Computed values

compound & case & functional & remark & result \\
\hline
splitting of Ir(CH2CHCH2)3* into Ir(CH2CHCH2)2* and CH2CHCH2* on the (111) face of iridium with preadsorbed oxygen at 7.4 × 10¹⁴ cm⁻² & in-plane cell area 1.61 nm² & optB88-vdW//rev-vdW-DF2 & the same calculation in rev-vdW-DF2 missed its lab check on clean surfaces' barriers; any barrier to entering the layer is left out & TS energy vs. gas-phase reactant -1.10 eV \\
reaction Ru(cymene)(chd)* → Ru(cyclo[CH2CHCHCHCHCH])(cymene)* + H* on Ru(10-15) precovered with 0.6 cymene per nm² & 1.69 nm² cell, chd: 1,3-cyclohexadiene, cymene: p-cymene & r2SCAN+rVV10//rev-vdW-DF2 & the same calculation in rev-vdW-DF2 missed its lab check on clean surfaces' barriers; the barrier may be far too high, as the path may not begin at the reactant's lowest pose; the layer rearranges into a higher form than its reference, and a lower one may exist; the search may have missed a lower arrangement of the layer & TS energy vs. gas-phase reactant -5.26 eV; ΔΔE_TS (covered − clean, each vs. gas phase) 1.09 eV \\
reaction Rh(hfac)(CO)2* → Rh(hfac)(CO)* + CO* on Rh(211) precovered with 5.6 CO per nm² & 1.78 nm² cell, hfac: hexafluoroacetylacetonate & RPBE//rev-vdW-DF2 & - & TS energy vs. gas-phase reactant 2.01 eV \\